Computed values

reaction Al(C2H5)3* → Al(C2H5)2* + C2H5* on Al/Ni-terminated NiAl(110) precovered with 3.0 (EtCp) per nm², 1.64 nm² cell by optB88-vdW//rev-vdW-DF2 (remark: the same calculation in rev-vdW-DF2 missed its lab check on clean surfaces' barriers; it may split as it lands) → energy barrier for the surface reaction from the adsorbed initial state 1.48 eV
Sc-doped InSb (F-43m, 4.5×10²⁰ cm⁻³, 3.12% of In sites substituted), periodic array of neutral dopants, at the undoped r2SCAN+rVV10 lattice, no spin-orbit coupling by HSE06 on r2SCAN geometries (remark: this method missed its lab check) → theoretical Δ(EC − EV) on doping for the host-like band edges 0.162 eV